Relaxed structures from a DFT study of Ni on Ta's site at the 1/2⟨111⟩ edge dislocation in Ta (Im-3m)

They can include metastable forms and reference structures, such as a clean host or a free molecule. Learned potentials proposed many of the starting structures, and made any amorphous part.

The defect in the dipole's cell (NiTa413), relaxed in PBEsol with the first 233 atoms held:
414
Lattice="32.7401 0 0 0.522 27.8847 -2.6796 0 0 8.0389" pbc="T T T"
Ta 11.855 17.828 -1.352
Ta 6.124 22.392 -1.351
Ta 9.01 22.459 -1.354
Ta 11.891 22.471 -1.352
Ta 3.021 26.77 -1.357
Ta 6.016 26.922 -1.368
Ta 8.977 27.024 -1.365
Ta 6.289 17.736 -1.341
Ta 9.064 17.816 -1.35
Ta 11.919 27.045 -1.347
Ta 14.866 26.98 -1.337
Ta 6.184 5.792 -0.051
Ta 9.29 5.956 -0.074
Ta 5.526 10.532 -0.064
Ta 8.22 10.731 -0.057
Ta 0.45 1.016 0.001
Ta 18.372 1.148 -0.014
Ta 3.452 1.175 -0.011
Ta 6.456 1.334 -0.024
Ta 15.372 1.312 -0.002
Ta 9.433 1.44 -0.022
Ta 12.394 1.43 0
Ta 24.4 5.441 -0.013
Ta 27.278 5.415 -0.011
Ta 30.16 5.448 -0.01
Ta 0.31 5.53 -0.017
Ta 21.514 5.519 -0.007
Ta 3.221 5.647 -0.031
Ta 18.609 5.633 0.006
Ta 15.654 5.775 0.022
Ta 32.836 10.195 -0.029
Ta 2.827 10.346 -0.049
Ta 16.301 10.52 0.037
Ta 13.612 10.721 0.035
Ta 10.917 10.816 -0.008
Ta 5.425 15.317 -0.012
Ta 8.166 15.443 -0.017
Ta 13.68 15.44 -0.005
Ta 10.923 15.487 -0.01
Ta 5.278 20.05 0.007
Ta 8.097 20.133 -0.005
Ta 13.757 20.134 -0.019
Ta 10.927 20.164 -0.012
Ta 5.075 24.625 -0.025
Ta 8.014 24.724 -0.022
Ta 13.852 24.733 -0.004
Ta 10.933 24.766 -0.014
Ta 12.561 5.95 0.053
Ta 7.46 8.271 1.176
Ta 10.058 8.4 1.231
Ta 26.304 3.124 1.326
Ta 29.222 3.143 1.336
Ta 23.382 3.18 1.318
Ta 32.152 3.226 1.341
Ta 20.44 3.291 1.316
Ta 2.375 3.358 1.334
Ta 17.459 3.445 1.331
Ta 5.379 3.523 1.317
Ta 14.437 3.62 1.349
Ta 8.407 3.675 1.308
Ta 11.422 3.705 1.332
Ta 26.337 7.727 1.329
Ta 29.168 7.74 1.324
Ta 23.509 7.775 1.338
Ta 31.992 7.807 1.313
Ta 2.052 7.918 1.29
Ta 4.8 8.064 1.252
Ta 4.556 12.866 1.307
Ta 7.261 13.045 1.297
Ta 10 13.134 1.318
Ta 7.211 17.77 1.335
Ta 9.994 17.827 1.328
Ta 12.784 17.816 1.326
Ta 4.193 22.325 1.336
Ta 7.087 22.419 1.327
Ta 9.971 22.469 1.326
Ta 12.85 22.462 1.329
Ta 4.022 26.824 1.318
Ta 15.854 26.941 1.343
Ta 7.006 26.964 1.311
Ta 9.959 27.041 1.319
Ta 12.899 27.032 1.338
Ta 20.7 7.869 1.353
Ta 17.931 8 1.388
Ta 15.235 8.176 1.435
Ta 15.479 12.982 1.357
Ta 12.756 13.113 1.352
Ta 4.455 17.65 1.35
Ta 12.629 8.385 1.503
Ta 4.202 5.692 2.644
Ta 7.202 5.856 2.614
Ta 10.363 5.958 2.646
Ta 1.011 10.242 2.645
Ta 3.728 10.404 2.624
Ta 6.424 10.602 2.617
Ta 9.121 10.777 2.63
Ta 1.449 1.067 2.677
Ta 4.454 1.229 2.664
Ta 16.371 1.258 2.674
Ta 7.45 1.376 2.654
Ta 13.385 1.398 2.68
Ta 10.42 1.453 2.664
Ta 25.359 5.426 2.667
Ta 28.238 5.42 2.67
Ta 22.477 5.488 2.669
Ta 31.122 5.47 2.668
Ta 1.277 5.566 2.659
Ta 19.581 5.592 2.681
Ta 16.645 5.724 2.694
Ta 13.601 5.907 2.734
Ta 17.199 10.456 2.713
Ta 14.51 10.66 2.716
Ta 11.815 10.803 2.696
Ta 3.613 15.205 2.676
Ta 6.336 15.366 2.664
Ta 14.595 15.405 2.675
Ta 9.084 15.467 2.664
Ta 11.843 15.481 2.672
Ta 6.216 20.083 2.682
Ta 9.04 20.15 2.671
Ta 11.871 20.161 2.666
Ta 3.096 24.533 2.661
Ta 6.058 24.664 2.655
Ta 8.988 24.746 2.66
Ta 14.828 24.707 2.678
Ta 11.906 24.763 2.67
Ta 8.321 8.349 3.827
Ta 5.696 8.124 3.917
Ta 27.276 3.122 4.009
Ta 21.424 3.248 3.995
Ta 24.357 3.154 4
Ta 30.196 3.165 4.017
Ta 0.395 3.265 4.02
Ta 3.371 3.411 4.008
Ta 18.457 3.39 4.005
Ta 6.389 3.582 3.99
Ta 15.448 3.561 4.022
Ta 9.412 3.696 3.997
Ta 12.428 3.689 4.02
Ta 27.281 7.724 4.008
Ta 0.189 7.84 3.988
Ta 21.633 7.833 4.026
Ta 24.45 7.754 4.015
Ta 30.111 7.757 4.001
Ta 2.975 7.963 3.957
Ta 10.906 8.393 4.021
Ta 2.755 12.745 3.994
Ta 5.456 12.93 3.983
Ta 8.17 13.087 3.979
Ta 10.92 13.139 4.009
Ta 13.668 13.081 4.038
Ta 5.37 17.695 4.024
Ta 8.136 17.797 4.011
Ta 10.925 17.831 4.008
Ta 13.711 17.797 4.004
Ta 5.159 22.36 4.012
Ta 8.049 22.442 4.005
Ta 13.809 22.446 4.009
Ta 10.931 22.473 4.006
Ta 2.019 26.716 4.007
Ta 5.021 26.875 3.994
Ta 16.845 26.896 4.022
Ta 7.993 26.998 3.992
Ta 10.939 27.048 4.005
Ta 13.882 27.01 4.021
Ta 18.849 7.953 4.055
Ta 16.126 8.109 4.093
Ta 13.497 8.335 4.184
Ta 17.372 1.202 5.349
Ta 5.456 1.284 5.339
Ta 8.444 1.413 5.335
Ta 26.318 5.417 5.347
Ta 29.198 5.43 5.35
Ta 23.439 5.462 5.347
Ta 32.085 5.498 5.346
Ta 2.246 5.605 5.333
Ta 5.189 5.74 5.317
Ta 8.249 5.922 5.276
Ta 1.921 10.292 5.318
Ta 4.627 10.466 5.299
Ta 7.32 10.672 5.3
Ta 10.018 10.806 5.327
Ta 7.25 15.409 5.342
Ta 10.004 15.482 5.346
Ta 12.814 20.15 5.343
Ta 9.983 20.16 5.349
Ta 4.088 24.581 5.337
Ta 7.038 24.697 5.336
Ta 9.961 24.76 5.342
Ta 32.195 0.968 5.363
Ta 2.45 1.121 5.352
Ta 11.407 1.449 5.353
Ta 14.378 1.357 5.36
Ta 20.549 5.554 5.356
Ta 17.63 5.677 5.368
Ta 14.644 5.837 5.394
Ta 11.507 5.959 5.377
Ta 18.097 10.394 5.388
Ta 15.404 10.589 5.397
Ta 12.712 10.77 5.39
Ta 4.518 15.263 5.351
Ta 12.762 15.465 5.354
Ta 4.345 20.013 5.374
Ta 7.156 20.11 5.358
Ta 12.879 24.753 5.352
Ta 9.189 8.391 6.52
Ta 3.892 8.011 6.624
Ta 6.586 8.191 6.572
Ta 25.331 3.135 6.682
Ta 28.249 3.129 6.692
Ta 22.405 3.211 6.675
Ta 31.172 3.193 6.699
Ta 1.382 3.31 6.697
Ta 19.451 3.338 6.679
Ta 4.373 3.466 6.682
Ta 16.456 3.501 6.696
Ta 7.401 3.637 6.664
Ta 10.419 3.708 6.684
Ta 13.432 3.663 6.708
Ta 25.393 7.737 6.691
Ta 28.225 7.728 6.686
Ta 22.569 7.802 6.701
Ta 31.052 7.78 6.677
Ta 1.123 7.877 6.66
Ta 19.771 7.909 6.722
Ta 3.656 12.804 6.67
Ta 6.357 12.991 6.659
Ta 14.575 13.037 6.719
Ta 9.083 13.117 6.666
Ta 11.839 13.132 6.7
Ta 17.023 8.051 6.76
Ta 14.357 8.252 6.83
Ta 11.758 8.401 6.805
Ta 25.487 17.113 -1.374
Ta 22.806 17.299 -1.39
Ta 20.113 17.495 -1.384
Ta 17.395 17.654 -1.37
Ta 14.637 17.77 -1.358
Ta 26.73 21.9 -1.389
Ta 23.608 22.017 -1.359
Ta 20.597 22.202 -1.356
Ta 17.668 22.334 -1.353
Ta 14.773 22.426 -1.35
Ta 26.798 26.42 -1.351
Ta 23.842 26.506 -1.364
Ta 20.852 26.674 -1.356
Ta 28.168 17.105 -1.332
Ta 30.864 17.247 -1.309
Ta 0.82 17.436 -1.31
Ta 3.537 17.6 -1.325
Ta 30 21.98 -1.307
Ta 33.034 22.151 -1.333
Ta 3.227 22.282 -1.342
Ta 29.765 26.479 -1.339
Ta 32.757 26.612 -1.347
Ta 17.849 26.843 -1.34
Ta 24.692 19.503 -0.119
Ta 22.09 19.764 -0.068
Ta 27.265 0.834 -0.006
Ta 24.329 0.866 -0.023
Ta 30.213 0.892 0.002
Ta 21.372 0.983 -0.028
Ta 24.499 10.091 -0.006
Ta 27.285 10.06 -0.012
Ta 30.071 10.099 -0.016
Ta 21.732 10.192 0.005
Ta 19 10.337 0.023
Ta 24.543 14.809 -0.03
Ta 27.29 14.757 -0.011
Ta 30.028 14.823 0.015
Ta 21.82 14.959 -0.032
Ta 32.738 14.979 0.012
Ta 19.128 15.149 -0.019
Ta 2.705 15.151 -0.001
Ta 16.419 15.314 -0.009
Ta 27.251 19.502 0.019
Ta 2.483 19.925 0.03
Ta 19.363 19.935 -0.045
Ta 16.578 20.056 -0.027
Ta 25.792 24.15 -0.007
Ta 28.817 24.189 -0.007
Ta 22.779 24.303 -0.016
Ta 31.843 24.321 -0.005
Ta 2.106 24.483 -0.016
Ta 19.772 24.49 -0.003
Ta 16.793 24.639 0.004
Ta 29.832 19.576 0.144
Ta 32.485 19.779 0.059
Ta 26.364 12.412 1.327
Ta 29.123 12.435 1.333
Ta 23.611 12.482 1.325
Ta 31.868 12.538 1.332
Ta 20.883 12.626 1.336
Ta 1.85 12.693 1.319
Ta 18.179 12.799 1.347
Ta 26.353 17.114 1.322
Ta 23.67 17.204 1.291
Ta 21.01 17.439 1.302
Ta 18.299 17.602 1.305
Ta 15.556 17.737 1.318
Ta 24.694 21.887 1.298
Ta 28.009 21.944 1.321
Ta 21.583 22.143 1.315
Ta 1.277 22.196 1.345
Ta 18.633 22.294 1.323
Ta 15.734 22.4 1.328
Ta 27.783 26.419 1.34
Ta 24.835 26.457 1.32
Ta 30.759 26.518 1.34
Ta 21.857 26.609 1.323
Ta 1.022 26.666 1.33
Ta 18.85 26.787 1.337
Ta 29.039 17.165 1.364
Ta 31.751 17.324 1.378
Ta 1.719 17.497 1.368
Ta 31.058 22.053 1.362
Ni 25.492 19.3 2.566
Ta 23.033 19.7 2.573
Ta 20.294 19.891 2.62
Ta 17.515 20.019 2.647
Ta 23.815 24.206 2.644
Ta 25.31 0.844 2.661
Ta 28.245 0.842 2.679
Ta 22.363 0.936 2.653
Ta 31.201 0.926 2.684
Ta 19.377 1.09 2.661
Ta 25.424 10.074 2.671
Ta 28.213 10.067 2.668
Ta 30.996 10.128 2.66
Ta 22.65 10.153 2.68
Ta 19.906 10.286 2.696
Ta 25.453 14.777 2.653
Ta 28.199 14.771 2.672
Ta 22.731 14.909 2.651
Ta 30.933 14.873 2.694
Ta 0.899 15.04 2.685
Ta 20.029 15.093 2.658
Ta 17.324 15.263 2.668
Ta 0.621 19.833 2.726
Ta 3.4 19.97 2.701
Ta 14.702 20.113 2.659
Ta 26.803 24.13 2.685
Ta 29.818 24.218 2.686
Ta 20.777 24.425 2.673
Ta 32.845 24.377 2.673
Ta 17.779 24.593 2.684
Ta 27.936 19.531 2.754
Ta 30.636 19.666 2.784
Ta 25.68 21.835 3.922
Ta 27.286 12.408 4.007
Ta 24.528 12.453 4.004
Ta 30.042 12.459 4.011
Ta 21.792 12.577 4.009
Ta 32.78 12.585 4.007
Ta 19.081 12.742 4.023
Ta 16.381 12.922 4.033
Ta 27.298 17.069 4.001
Ta 24.603 17.187 3.961
Ta 29.966 17.199 4.037
Ta 21.919 17.38 3.965
Ta 2.63 17.549 4.039
Ta 19.211 17.556 3.979
Ta 16.478 17.698 3.993
Ta 28.959 21.926 4.042
Ta 22.589 22.085 3.98
Ta 32.048 22.103 4.036
Ta 2.256 22.239 4.022
Ta 19.609 22.249 4
Ta 16.701 22.368 4.007
Ta 25.818 26.432 4.001
Ta 28.767 26.441 4.023
Ta 22.859 26.547 3.998
Ta 31.75 26.558 4.018
Ta 19.851 26.73 4.01
Ta 32.659 17.375 4.051
Ta 26.404 19.429 5.25
Ta 23.84 19.644 5.202
Ta 26.287 0.833 5.346
Ta 23.347 0.894 5.335
Ta 20.377 1.032 5.336
Ta 26.353 10.062 5.349
Ta 29.143 10.078 5.346
Ta 31.917 10.161 5.336
Ta 26.365 14.759 5.344
Ta 23.632 14.854 5.328
Ta 20.927 15.029 5.333
Ta 18.228 15.208 5.343
Ta 21.19 19.833 5.279
Ta 18.44 19.982 5.321
Ta 15.64 20.087 5.335
Ta 24.806 24.177 5.334
Ta 1.109 24.428 5.348
Ta 29.229 0.865 5.36
Ta 23.571 10.119 5.356
Ta 20.817 10.237 5.37
Ta 29.122 14.786 5.368
Ta 31.839 14.919 5.373
Ta 1.803 15.094 5.361
Ta 15.509 15.362 5.353
Ta 31.586 19.714 5.43
Ta 1.559 19.879 5.394
Ta 27.797 24.159 5.353
Ta 30.822 24.258 5.363
Ta 21.784 24.365 5.351
Ta 18.775 24.544 5.359
Ta 15.811 24.676 5.361
Ta 28.969 19.518 5.477
Ta 25.446 12.427 6.684
Ta 28.207 12.412 6.69
Ta 22.699 12.525 6.685
Ta 30.956 12.495 6.692
Ta 0.946 12.636 6.683
Ta 19.981 12.685 6.7
Ta 17.279 12.859 6.708

The defect in the dipole's cell (NiTa413), relaxed in PBEsol with the first 232 atoms held:
414
Lattice="32.7401 0 0 0.522 27.8847 -2.6796 0 0 8.0389" pbc="T T T"
Ta 11.855 17.828 -1.352
Ta 14.636 17.769 -1.359
Ta 6.124 22.392 -1.351
Ta 14.77 22.425 -1.352
Ta 9.01 22.459 -1.354
Ta 11.891 22.471 -1.352
Ta 20.839 26.683 -1.354
Ta 3.021 26.77 -1.357
Ta 6.016 26.922 -1.368
Ta 8.977 27.024 -1.365
Ta 6.289 17.736 -1.341
Ta 9.064 17.816 -1.35
Ta 17.841 26.846 -1.341
Ta 11.919 27.045 -1.347
Ta 14.866 26.98 -1.337
Ta 6.184 5.792 -0.051
Ta 9.29 5.956 -0.074
Ta 5.526 10.532 -0.064
Ta 8.22 10.731 -0.057
Ta 27.271 0.84 -0.009
Ta 24.329 0.877 -0.025
Ta 30.217 0.892 0.003
Ta 0.45 1.016 0.001
Ta 21.366 0.99 -0.026
Ta 18.372 1.148 -0.014
Ta 3.452 1.175 -0.011
Ta 6.456 1.334 -0.024
Ta 15.372 1.312 -0.002
Ta 9.433 1.44 -0.022
Ta 12.394 1.43 0
Ta 24.4 5.441 -0.013
Ta 27.278 5.415 -0.011
Ta 30.16 5.448 -0.01
Ta 0.31 5.53 -0.017
Ta 21.514 5.519 -0.007
Ta 3.221 5.647 -0.031
Ta 18.609 5.633 0.006
Ta 15.654 5.775 0.022
Ta 16.301 10.52 0.037
Ta 13.612 10.721 0.035
Ta 10.917 10.816 -0.008
Ta 8.166 15.443 -0.017
Ta 13.68 15.44 -0.005
Ta 10.923 15.487 -0.01
Ta 8.097 20.133 -0.005
Ta 13.757 20.134 -0.019
Ta 10.927 20.164 -0.012
Ta 5.075 24.625 -0.025
Ta 16.786 24.638 0.001
Ta 8.014 24.724 -0.022
Ta 13.852 24.733 -0.004
Ta 10.933 24.766 -0.014
Ta 12.561 5.95 0.053
Ta 7.46 8.271 1.176
Ta 10.058 8.4 1.231
Ta 26.304 3.124 1.326
Ta 29.222 3.143 1.336
Ta 23.382 3.18 1.318
Ta 32.152 3.226 1.341
Ta 20.44 3.291 1.316
Ta 2.375 3.358 1.334
Ta 17.459 3.445 1.331
Ta 5.379 3.523 1.317
Ta 14.437 3.62 1.349
Ta 8.407 3.675 1.308
Ta 11.422 3.705 1.332
Ta 2.052 7.918 1.29
Ta 4.8 8.064 1.252
Ta 7.261 13.045 1.297
Ta 10 13.134 1.318
Ta 15.557 17.735 1.316
Ta 7.211 17.77 1.335
Ta 9.994 17.827 1.328
Ta 12.784 17.816 1.326
Ta 7.087 22.419 1.327
Ta 15.732 22.398 1.326
Ta 9.971 22.469 1.326
Ta 12.85 22.462 1.329
Ta 1.018 26.662 1.331
Ta 4.022 26.824 1.318
Ta 18.84 26.792 1.334
Ta 15.854 26.941 1.343
Ta 7.006 26.964 1.311
Ta 9.959 27.041 1.319
Ta 12.899 27.032 1.338
Ta 17.931 8 1.388
Ta 15.235 8.176 1.435
Ta 15.479 12.982 1.357
Ta 12.756 13.113 1.352
Ta 12.629 8.385 1.503
Ta 4.202 5.692 2.644
Ta 7.202 5.856 2.614
Ta 10.363 5.958 2.646
Ta 6.424 10.602 2.617
Ta 9.121 10.777 2.63
Ta 28.251 0.848 2.677
Ta 22.357 0.944 2.652
Ta 25.311 0.855 2.658
Ta 31.204 0.927 2.684
Ta 1.449 1.067 2.677
Ta 19.371 1.094 2.661
Ta 4.454 1.229 2.664
Ta 16.371 1.258 2.674
Ta 7.45 1.376 2.654
Ta 13.385 1.398 2.68
Ta 10.42 1.453 2.664
Ta 25.359 5.426 2.667
Ta 28.238 5.42 2.67
Ta 22.477 5.488 2.669
Ta 31.122 5.47 2.668
Ta 1.277 5.566 2.659
Ta 19.581 5.592 2.681
Ta 16.645 5.724 2.694
Ta 13.601 5.907 2.734
Ta 17.199 10.456 2.713
Ta 14.51 10.66 2.716
Ta 11.815 10.803 2.696
Ta 6.336 15.366 2.664
Ta 14.595 15.405 2.675
Ta 9.084 15.467 2.664
Ta 11.843 15.481 2.672
Ta 6.216 20.083 2.682
Ta 9.04 20.15 2.671
Ta 14.699 20.112 2.657
Ta 11.871 20.161 2.666
Ta 3.096 24.533 2.661
Ta 17.771 24.595 2.679
Ta 6.058 24.664 2.655
Ta 8.988 24.746 2.66
Ta 14.828 24.707 2.678
Ta 11.906 24.763 2.67
Ta 8.321 8.349 3.827
Ta 5.696 8.124 3.917
Ta 27.276 3.122 4.009
Ta 21.424 3.248 3.995
Ta 24.357 3.154 4
Ta 30.196 3.165 4.017
Ta 0.395 3.265 4.02
Ta 3.371 3.411 4.008
Ta 18.457 3.39 4.005
Ta 6.389 3.582 3.99
Ta 15.448 3.561 4.022
Ta 9.412 3.696 3.997
Ta 12.428 3.689 4.02
Ta 2.975 7.963 3.957
Ta 10.906 8.393 4.021
Ta 5.456 12.93 3.983
Ta 16.379 12.921 4.033
Ta 8.17 13.087 3.979
Ta 10.92 13.139 4.009
Ta 13.668 13.081 4.038
Ta 8.136 17.797 4.011
Ta 10.925 17.831 4.008
Ta 13.711 17.797 4.004
Ta 5.159 22.36 4.012
Ta 8.049 22.442 4.005
Ta 13.809 22.446 4.009
Ta 16.695 22.367 4.003
Ta 10.931 22.473 4.006
Ta 2.019 26.716 4.007
Ta 19.839 26.737 4.01
Ta 5.021 26.875 3.994
Ta 16.845 26.896 4.022
Ta 7.993 26.998 3.992
Ta 10.939 27.048 4.005
Ta 13.882 27.01 4.021
Ta 18.849 7.953 4.055
Ta 16.126 8.109 4.093
Ta 13.497 8.335 4.184
Ta 26.291 0.843 5.343
Ta 23.344 0.906 5.332
Ta 20.37 1.039 5.337
Ta 17.372 1.202 5.349
Ta 5.456 1.284 5.339
Ta 8.444 1.413 5.335
Ta 26.318 5.417 5.347
Ta 29.198 5.43 5.35
Ta 23.439 5.462 5.347
Ta 32.085 5.498 5.346
Ta 2.246 5.605 5.333
Ta 5.189 5.74 5.317
Ta 8.249 5.922 5.276
Ta 4.627 10.466 5.299
Ta 7.32 10.672 5.3
Ta 10.018 10.806 5.327
Ta 7.25 15.409 5.342
Ta 10.004 15.482 5.346
Ta 12.814 20.15 5.343
Ta 15.638 20.085 5.333
Ta 9.983 20.16 5.349
Ta 4.088 24.581 5.337
Ta 7.038 24.697 5.336
Ta 9.961 24.76 5.342
Ta 29.233 0.866 5.36
Ta 32.195 0.968 5.363
Ta 2.45 1.121 5.352
Ta 11.407 1.449 5.353
Ta 14.378 1.357 5.36
Ta 20.549 5.554 5.356
Ta 17.63 5.677 5.368
Ta 14.644 5.837 5.394
Ta 11.507 5.959 5.377
Ta 15.404 10.589 5.397
Ta 12.712 10.77 5.39
Ta 15.508 15.362 5.352
Ta 12.762 15.465 5.354
Ta 7.156 20.11 5.358
Ta 18.76 24.547 5.355
Ta 15.805 24.675 5.359
Ta 12.879 24.753 5.352
Ta 9.189 8.391 6.52
Ta 3.892 8.011 6.624
Ta 6.586 8.191 6.572
Ta 25.331 3.135 6.682
Ta 28.249 3.129 6.692
Ta 22.405 3.211 6.675
Ta 31.172 3.193 6.699
Ta 1.382 3.31 6.697
Ta 19.451 3.338 6.679
Ta 4.373 3.466 6.682
Ta 16.456 3.501 6.696
Ta 7.401 3.637 6.664
Ta 10.419 3.708 6.684
Ta 13.432 3.663 6.708
Ta 19.771 7.909 6.722
Ta 6.357 12.991 6.659
Ta 14.575 13.037 6.719
Ta 9.083 13.117 6.666
Ta 11.839 13.132 6.7
Ta 17.023 8.051 6.76
Ta 14.357 8.252 6.83
Ta 11.758 8.401 6.805
Ta 25.499 17.107 -1.39
Ta 28.166 17.077 -1.373
Ta 22.826 17.298 -1.412
Ta 20.121 17.491 -1.39
Ta 17.395 17.65 -1.373
Ta 26.714 21.886 -1.384
Ta 23.566 22.047 -1.395
Ta 20.581 22.204 -1.374
Ta 17.662 22.33 -1.36
Ta 26.805 26.429 -1.358
Ta 23.839 26.524 -1.364
Ta 30.863 17.23 -1.322
Ta 0.823 17.427 -1.305
Ta 3.536 17.599 -1.324
Ta 29.981 21.977 -1.284
Ta 33.02 22.15 -1.322
Ta 3.221 22.283 -1.339
Ta 29.763 26.474 -1.338
Ta 32.754 26.608 -1.343
Ta 24.727 19.543 -0.192
Ta 22.094 19.773 -0.093
Ta 19.367 19.929 -0.059
Ta 24.495 10.095 -0.011
Ta 27.282 10.063 -0.012
Ta 30.07 10.097 -0.013
Ta 21.733 10.198 0.003
Ta 32.833 10.203 -0.028
Ta 2.825 10.348 -0.047
Ta 19 10.339 0.021
Ta 24.558 14.818 -0.038
Ta 27.286 14.755 -0.013
Ta 30.016 14.816 0.013
Ta 21.841 14.972 -0.036
Ta 32.734 14.971 0.011
Ta 2.701 15.149 0.001
Ta 19.136 15.148 -0.025
Ta 5.422 15.317 -0.012
Ta 16.419 15.313 -0.011
Ta 27.295 19.457 -0.016
Ta 2.482 19.923 0.037
Ta 5.274 20.049 0.007
Ta 16.578 20.051 -0.03
Ta 25.787 24.186 -0.026
Ta 28.797 24.18 0.002
Ta 22.767 24.321 -0.026
Ta 31.821 24.308 0.005
Ta 2.099 24.479 -0.012
Ta 19.755 24.494 -0.009
Ta 32.493 19.767 0.073
Ta 29.861 19.537 0.171
Ta 26.337 7.729 1.33
Ta 29.169 7.742 1.324
Ta 23.51 7.778 1.338
Ta 31.993 7.809 1.314
Ta 26.37 12.416 1.327
Ta 29.121 12.431 1.331
Ta 23.611 12.484 1.315
Ta 31.867 12.531 1.333
Ta 20.889 12.634 1.33
Ta 1.847 12.693 1.32
Ta 18.183 12.8 1.345
Ta 4.553 12.868 1.308
Ta 26.41 17.078 1.344
Ta 23.717 17.234 1.299
Ta 21.02 17.429 1.284
Ta 18.309 17.6 1.302
Ta 24.597 21.984 1.264
Ta 21.567 22.159 1.302
Ta 4.191 22.322 1.336
Ta 18.631 22.292 1.316
Ta 27.789 26.426 1.333
Ta 24.831 26.484 1.315
Ta 30.756 26.511 1.342
Ta 21.842 26.626 1.321
Ta 20.701 7.871 1.352
Ta 29.078 17.103 1.364
Ta 31.755 17.294 1.39
Ta 1.723 17.488 1.369
Ta 4.45 17.649 1.35
Ta 27.858 21.886 1.358
Ta 31.016 22.037 1.375
Ta 1.268 22.194 1.352
Ta 25.578 19.523 2.472
Ta 1.008 10.247 2.647
Ta 3.726 10.406 2.625
Ta 25.453 14.77 2.649
Ta 22.75 14.921 2.647
Ta 20.034 15.088 2.649
Ta 22.983 19.701 2.574
Ta 20.284 19.884 2.609
Ta 17.511 20.015 2.644
Ta 23.777 24.264 2.65
Ta 25.422 10.077 2.668
Ta 28.212 10.067 2.667
Ta 30.993 10.127 2.663
Ta 22.649 10.156 2.679
Ta 19.906 10.289 2.694
Ta 28.189 14.774 2.69
Ta 30.918 14.861 2.697
Ta 0.897 15.033 2.688
Ta 3.606 15.208 2.677
Ta 17.324 15.26 2.665
Ta 0.647 19.825 2.74
Ta 3.406 19.969 2.705
Ta 26.792 24.16 2.661
Ta 29.799 24.203 2.688
Ta 20.754 24.439 2.666
Ta 32.832 24.368 2.678
Ta 28.124 19.39 2.808
Ta 30.703 19.619 2.814
Ta 27.281 7.726 4.007
Ta 0.189 7.843 3.989
Ta 21.634 7.836 4.025
Ta 24.451 7.757 4.014
Ta 30.111 7.76 4.001
Ta 27.283 12.409 4.006
Ta 24.534 12.46 4.002
Ta 30.032 12.46 4.011
Ta 21.796 12.585 4.005
Ta 32.773 12.587 4.009
Ta 19.084 12.744 4.02
Ta 2.75 12.75 3.995
Ni 27.286 16.962 4.005
Ta 24.662 17.167 3.964
Ta 29.914 17.164 4.05
Ta 21.934 17.365 3.958
Ta 2.625 17.544 4.041
Ta 19.22 17.546 3.976
Ta 5.364 17.695 4.024
Ta 16.482 17.695 3.991
Ta 25.665 21.912 3.961
Ta 22.559 22.108 3.977
Ta 32.026 22.099 4.042
Ta 2.247 22.24 4.026
Ta 19.603 22.249 3.991
Ta 25.82 26.448 3.995
Ta 28.774 26.441 4.019
Ta 22.843 26.571 3.997
Ta 31.751 26.555 4.02
Ta 32.648 17.36 4.06
Ta 28.913 21.909 4.053
Ta 26.465 19.39 5.201
Ta 23.885 19.627 5.206
Ta 26.352 10.066 5.347
Ta 29.143 10.079 5.346
Ta 31.917 10.16 5.335
Ta 1.92 10.296 5.319
Ta 26.383 14.775 5.323
Ta 23.656 14.863 5.318
Ta 20.937 15.034 5.326
Ta 18.232 15.205 5.339
Ta 21.201 19.831 5.278
Ta 18.444 19.973 5.312
Ta 24.787 24.211 5.328
Ta 21.758 24.383 5.34
Ta 23.573 10.124 5.352
Ta 20.818 10.24 5.367
Ta 18.099 10.396 5.388
Ta 29.119 14.769 5.364
Ta 31.824 14.919 5.367
Ta 1.801 15.089 5.365
Ta 4.515 15.264 5.351
Ta 31.605 19.694 5.445
Ta 1.564 19.879 5.408
Ta 4.341 20.012 5.372
Ta 27.792 24.158 5.354
Ta 30.809 24.253 5.368
Ta 1.098 24.424 5.352
Ta 29.01 19.522 5.541
Ta 25.393 7.74 6.691
Ta 28.224 7.73 6.685
Ta 22.569 7.804 6.701
Ta 31.052 7.782 6.677
Ta 1.122 7.879 6.661
Ta 25.446 12.43 6.681
Ta 28.197 12.415 6.685
Ta 22.701 12.53 6.68
Ta 30.957 12.486 6.698
Ta 0.942 12.637 6.683
Ta 19.985 12.688 6.693
Ta 3.652 12.807 6.67
Ta 17.281 12.86 6.708
